Within GGA-PBEsol, Ag1 Fe1 O4 in #82 is found to have a volume of 14 Å³/atom.